r2SCAN+rVV10 with HSE06 band edges run on Fm-3m RbBr(100) on R-3m RbLaO2(10-14) finished: valence-band edge of RbBr above that of RbLaO2 = -1.89 eV, conduction-band edge of RbBr above that of RbLaO2 = -1.28 eV
r2SCAN+rVV10 with HSE06 band edges run on film of Bi2O3(010) on GdTaO4(001) (remark: 4f levels left out) finished: valence-band edge of Bi2O3 above that of GdTaO4 = 1.32 eV, conduction-band edge of Bi2O3 above that of GdTaO4 = -1.22 eV